Calculated properties

Pt(MeCp)Me3 adsorbed on bare Si0.5Ge0.5(100), with buckled dimers (p(2×2)), coverage 0.82 per nm², intact / HSE06-D3//r2SCAN+rVV10 (remark: the same calculation in r2SCAN+rVV10 missed its lab check; partly dissociated, with a bond stretched by over 18%; one random arrangement of the alloy; at best metastable, as a reacted form is lower in r2SCAN+rVV10) / electronic adsorption energy ΔE_ads, exothermic negative -2.13 eV
HfSi (Pnma, No. 62), Cl interstitial (Clᵢ) / RPBE + defect scattering theory (remark: not checked against measurements; only the initial slope, as a whole at.% may add far less; spin-orbit coupling would change it) / average residual resistivity per at.% over crystal directions, dilute limit 62.3 μΩ cm per at.%
single gas-phase pair of neutral Ge and Ta atoms, lowest electronic state found, relative to the separated-atom limit / scalar-relativistic LDA (remark: not checked against measurements) / V(r = 0.8 Å) 460.5 eV / V(r = 0.9 Å) 278.6 eV
reaction Ru(EtCp)* → Ru* + (EtCp)* on Ru(0001) / r2SCAN+rVV10//rev-vdW-DF2 (remark: the same calculation in rev-vdW-DF2 missed its lab check; DFT didn't follow the whole path) / intrinsic activation energy of the surface step, from the adsorbed reactant 1.02 eV